Calculated properties

substitutional gadolinium at the Zr site in the 180° polarization domain wall lying on (010) in Pca2_1 ZrO2, tetragonal order retained and polar layers in registry across the DW, defect charge -1, site (0, 0, 0) of the nonpolar reference cell, 1 defect/54 Å² of DW by LDA on r2SCAN+rVV10 geometries (remark: not checked against measurements; uncorrected for its images' field, which can attract the wall) -> abs(E_domain 1 − E_domain 2) of the defect 0.001 eV